Simulation summary

We ran HSE on Ta5CN4 (space group R-3m) (P = 4.5 GPa) and found that its near-Fermi-level density of states (DOS, window half-width ≈ 0.2 eV) is 0.318 states/eV per atom.
We ran r²SCAN on Fe2Au6Cu (space group C2/m) and found that its near-Fermi-level density of states (DOS, window half-width ≈ 0.2 eV) is 0.589 states/eV per atom, its spin polarization near the Fermi level is -59.95 % and its largest on-site spin moment is 3.476 Bohr magnetons.
When LaLi3Al2 (space group P6/mmm) is calculated with revTPSS (remark: doubtful: the cells may differ in a second way, such as a distortion that only some of them made, so their differences needn't come from the stated change), the near-Fermi-level density of states (DOS, window half-width ≈ 0.2 eV) is 0.717 states/eV per atom.
We ran HSE on Lu4GeAsSe2 (space group P2/m) and found that its near-Fermi-level density of states (DOS, window half-width ≈ 0.2 eV) is 0.164 states/eV per atom.
We ran r²SCAN on Zr4NbGa3 (space group I4/mmm) and found that its near-Fermi-level density of states (DOS, window half-width ≈ 0.2 eV) is 0.361 states/eV per atom.
When Ti2PtS6 (space group P-3m1) is calculated with rev-vdW-DF2, the near-Fermi-level density of states (DOS, window half-width ≈ 0.2 eV) is 0.170 states/eV per atom, the GH is 30.74 GPa, the Young's modulus E in the Hill approximation is 74.54 GPa, the elastic constant C11 is 150.7 GPa, the elastic constant C12 is 38.52 GPa and the elastic constant C13 is 16.21 GPa.
When Hf3B2N (space group P-3m1) (uniaxial [0001] strain of +2.4%, laterally clamped) is calculated with SCAN+rVV10, the near-Fermi-level density of states (DOS, window half-width ≈ 0.2 eV) is 0.310 states/eV per atom.
We ran PBEsol+D3 on BaAs (space group P6_3/mmc) and found that its near-Fermi-level density of states (DOS, window half-width ≈ 0.2 eV) is 0.737 states/eV per atom and its mean carrier speed at the Fermi energy is 3.147 10⁵ m/s.